First-principles data

| crystal | system | theory | remark | mean length of the stretching bonds [Å] |
|---|---|---|---|---|
| Q³ α-cristobalite SiO2(101) surface (4.9 SiOH nm⁻²) | band of the Si-O stretch of OH bonded to Si (mixed with the bend of OH bonded to Si; motion of the slab's own bonds; one mode per cell) at the reacting site after the step O-HfCl3* + H → O-HfCl2* + HCl (earlier: HfCl4 binds at O-H and loses Cl as HCl), 1.6 nm² cell | PBEsol | the product may have lower forms | 1.650 |